According to HSE06-D3(BJ)//r²SCAN+rVV10, the reaction OH* + imidazole → N2C3H3* + H2O on amorphous SiO2 surface with an OH density of 4.1 nm⁻² (slab cell with a surface area of 1.45 nm²) (remark: r2SCAN+rVV10 missed its lab check on barriers; one patch of a glass that a learned potential made; the reference surface relaxed to a lower form; the slab has a lower form) has a saddle-point energy relative to the isolated reactants of 0.85 eV.